[r2SCAN] HoO₃Rh perovskite (remark: 4f moments left out): magnetic moment = 0.0 μB per atom
[r2SCAN] AlGe₃Ru₄ (space group R3, No. 146), (011̄2) surface plane: surface formation energy = 2.1 J/m²
[r2SCAN] Al₃ZnZr₂ (space group Cmmm, No. 65): V/N = 18 Å³/atom
[r2SCAN+rVV10] Li4CrO5 (space group C2/c): V/N = 9 Å³/atom